Simulation summary

crystal  space group  system  functional  remark  result  experiment
ScAlO3  R3m  -  MACE-MPA-0 (machine-learned potential)  -  elastic constant C44 121.8 GPa; Poisson's ratio (Hill average) 0.285; longitudinal speed of sound in a polycrystal 9.250 km/s; transverse speed of sound in a polycrystal 5.071 km/s; elastic Debye temperature 766.0 K  ScAlO3 (Pnma): longitudinal speed of sound = 9.25 km/s (polycrystal, bulk density 4.15 g/cm3), transverse speed of sound = 4.86 km/s (polycrystal, bulk density 4.15 g/cm3)
ScInN₂  R-3m  ε_biax = +1.5% in the (0001) plane  AM05  without LO-TO splitting  top optical phonon 555 cm-1  -
OsPb  P213  -  DFT (PBEsol)  -  bulk modulus 160 GPa  -
Bi2In4SeTe8  Cm  -  r2SCAN+D3(BJ)  doubtful: the gap is so narrow that the bands may be inverted  hole mass (harmonic mean over directions) 0.694 m_e  -